First-principles data

| crystal | space group | method | nearest neighbours (H–O) [Å] | nearest neighbours (H–N) [Å] | nearest neighbours (C–H) [Å] | nearest neighbours (C–O) [Å] | nearest neighbours (C–C) [Å] |
|---|---|---|---|---|---|---|---|
| C₁₄H₁₅NO₅ | P1, triclinic | r2SCAN+rVV10 | 1.02 | 1.03 | 1.08 | 1.21 | 1.36 |